Computed values

α-cristobalite SiO2(101) with 4.9 single silanols per nm², adsorbed product of the step O-Sb(OEt)2* + Se(SiMe3)2 → O-Sb(OEt)(Se(SiMe3))* + SiMe3(OEt) (earlier: Sb(OEt)3 binds at O-H and loses OEt as EtOH), coverage 0.61 per nm²; r²SCAN on r²SCAN+rVV10 geometries (remark: the product may have lower forms); vacuum-level shift upon adsorption (vs. the adsorbate-free surface) -0.45 eV
bare monoclinic HfO2(-111), O atom (bonded to H and C, and to Hf of the surface; donating an H bond to O) of intact adsorbed CF3COOH, coverage 0.76 per nm²; r²SCAN+rVV10 (remark: at best metastable, as a reacted form is lower; a bond of the surface opens); d(O–H) 1.00 Å; d(O–C) 1.47 Å; O–Hf(surf) bond length 2.24 Å; H···acceptor distance of the hydrogen bond donated to O 1.81 Å; height above the topmost non-hydrogen atom of the adsorbate-free surface 0.7 Å